crystal	space group	system	functional	result
Rb2SnBrI3	I4mm	-	PET-OMat-S (machine-learned potential)	mean atomic volume 50.9 Å³/atom
ZnV₄C₂As	P6̄m2	-	HSE06	theoretical band gap Eg 0.00 eV
Cu₂Pd₃	R3̄m	-	LDA	mean atomic volume 13.0 Å³/atom
ZnCdMgTe₃	P6₃mc	-	PBEsol	C13 27.57 GPa; C33 76.43 GPa; C44 11.95 GPa; Poisson's ratio (Hill) 0.342; speed of sound (longitudinal, polycrystalline) 3.471 km s⁻¹; speed of sound (shear waves, polycrystal) 1.702 km s⁻¹
C₉H₈BrNTe	P1̄	-	HSE06+D3(BJ)	theoretical minimum direct band gap 1.760 eV; reciprocal of the direction-averaged inverse hole effective mass 2.396 m0
Hg₂PbSTe₂	P3m1	-	r2SCAN	C44 12.65 GPa; Poisson's ratio (Hill) 0.327; speed of sound (longitudinal, polycrystalline) 2.436 km s⁻¹; speed of sound (shear waves, polycrystal) 1.235 km s⁻¹; Debye temperature ΘD from the average sound velocity 127.5 K
InLi₂RbF₆	R3̄	-	PBEsol	mean atomic volume 15.8 Å³/atom
Cd2HgZn2Te5	I-4m2	-	AM05	formation energy -0.26 eV/atom
ordered Zr₂CTe₀.₅Se₀.₅	P6̄m2	-	PBEsol	mean atomic volume 16.8 Å³/atom
SeO₃	P4̄2₁c	at p = 6 GPa	r2SCAN+D3(BJ)	CBM effective mass 0.53 m0
Sn₃CoNi₃	Cm	-	PBEsol	density of electronic states g(E) within roughly 0.2 eV on either side of the Fermi level 0.818 states/eV per atom; degree of spin polarisation around EF -33.53 %; maximum local spin moment 1.253 μB
SnMoS4	P2/m	-	r2SCAN+rVV10	density 4.544 g/cc; average distance from each atom to its closest neighbor 2.442 angstrom; a-axis length 5.625 angstrom; lattice parameter b 3.457 angstrom; c lattice constant 6.447 angstrom; β (conventional cell) 91.71 deg
PdAgPt₄Ge₂	Cm	-	LDA	density of electronic states g(E) within roughly 0.2 eV on either side of the Fermi level 0.388 states/eV per atom
Al₅GaSbAs₅	Pmm2	strained +1.5% in shear between [100] and [010]	B1WC	theoretical band gap Eg 1.72 eV
InB7P6As2	P3m1	-	MACE-MPA-0 (machine-learned potential)	Hill shear modulus 35.36 GPa; E_Hill 91.86 GPa; C11 219.9 GPa; C12 80.71 GPa; C13 23.05 GPa; C33 86.85 GPa
Nb₂TiSi₂	P4/mbm	-	r2SCAN	mean atomic volume 15.5 Å³/atom
AuF₃	C2/m	-	LMBJ	theoretical minimum direct band gap 3.114 eV
Sn₈Fe	P6̄2m	-	PBEsol	formation energy 0.01 eV/atom
ordered Ba₀.₅Sr₀.₅CuSi	P6̄m2	-	PET-OMAD-S (machine-learned potential)	bulk modulus B 55 GPa
Zn₄HgMgTe₆	P3m1	-	evGW@r2SCAN	theoretical band gap Eg 1.71 eV
Sn₄Ge₂S₃Te₃	P2/m	at p = 1.5 GPa	r2SCAN	longest S–neighbour distance in the first coordination sphere 3.214 angstrom; ΔV/V -3.284 %
BaRa2Sc3Si3H3	R3	-	PET-MAD-S 1.6 (machine-learned potential)	C44 23.51 GPa; Poisson's ratio (Hill) 0.299; speed of sound (longitudinal, polycrystalline) 3.740 km s⁻¹; speed of sound (shear waves, polycrystal) 2.002 km s⁻¹; Debye temperature ΘD from the average sound velocity 225.4 K
TaS2	P42/mnm	-	PBEsol	density of electronic states g(E) within roughly 0.2 eV on either side of the Fermi level 0.457 states/eV per atom
AgNa₂PS₄	I4̄	-	r2SCAN	mean atomic volume 22.1 Å³/atom